DFT results

Nb4Pt5 in I4/mmm by LDA -> density of states within about 0.4 eV of the Fermi level 0.947 states/eV per atom
L21 ScCu2Al, Cu_Al⁰ center, supercell of 32 atoms by PBEsol -> density of states within about 0.4 eV of the Fermi level 0.445 states/eV per atom
Hf2Ni4ZnAl in P-3m1, (11-20) surface, 10.1 Å film by HSE06 -> calculated band gap 0.0 eV
Mg4La2PtPd in Amm2 by r2SCAN -> volume 24 Å³/atom
Pb4SnS4Te in R3m, (11-20) surface, 6.3 Å film by PBEsol (remark: doubtful: the cells may differ in a second way, such as a distortion that only some of them made, so their differences needn't come from the stated change) -> electron affinity 4.0 eV
AgIBr2 (100) in C2/m, 3.7 Å slab by r2SCAN -> electron affinity 4.5 eV
Y8SiTe3Se3 in R-3m, Si_i⁰ center, relative to the pure elements, supercell of 30 atoms by r2SCAN+SOC (remark: doubtful: it includes the strain energy of another functional's geometry) -> formation energy -2.8 eV
WTi3C4 in I4/mmm, vanadium substitutional on W, sublattice concentration 1/4 by r2SCAN -> substitution energy -0.6 eV
RuPt4Pd3 (100) in I4/mmm, 5.8 Å slab by r2SCAN -> calculated band gap 0.0 eV
Co3Cu (11-20) in R-3m, 4.9 Å slab by HISS (remark: doubtful: the cells may be in different spin or electronic states, so their differences needn't come from the stated change) -> work function 4.4 eV
Ta2WMn (110) in Fm-3m, 4.4 Å slab by HSE06 (remark: doubtful: it includes the strain energy of another functional's geometry) -> surface energy 3.1 J/m2
CoPd2 (110) in Immm, 10.9 Å slab by PBEsol -> work function 5.1 eV
Ti2NbSn in Fm-3m, In_Sn center, sublattice concentration 1/8 by HSE06 -> substitution energy 0.7 eV
SrNi2Ge in P6_3/mmc, Ge_Ni⁰ center, relative to the pure elements, supercell of 32 atoms by r2SCAN -> formation energy 0.2 eV
kesterite Cu2ZnGeS4 in I-4, Te_Cu center (site 2 of 2), sublattice concentration 1/8 by vdW-DF2 -> net spin moment of the cell 0.996 μB, largest spin moment on one atom 0.313 μB
SiO2 in C2/m, H_O center (site 4 of 8), sublattice concentration 1/24 by HSE06 -> substitution energy 7.0 eV